First-principles data

beta-Si3N4 in P63/m, Rh on Si's site, charge 0, spin 1/2, about Cs symmetry, nucleus: Rh with 4 N at 1.84 to 2.00 Å, part of the defect and with the most spin
functional: hybrid DFT (HSE06)
remark: transition-metal guests' couplings missed their lab check; the orbital term is left out, and may be large
principal ¹⁰³Rh hyperfine value (smallest in size): 7.73 MHz
principal ¹⁰³Rh hyperfine value (middle in size): 22.7 MHz
principal ¹⁰³Rh hyperfine value (largest in size): 65.3 MHz
core-polarization part of the isotropic ¹⁰³Rh hyperfine coupling: 11.5 MHz